First-principles data

Formula  Symmetry  Case  Theory  Change in cell volume [%]
tetragonal Mg<sub>2</sub>ScSn  P4/mmm  at 4 GPa  r2SCAN  -5.688
trigonal InGaN<sub>2</sub>  P3m1  at 3 GPa  r2SCAN  -1.797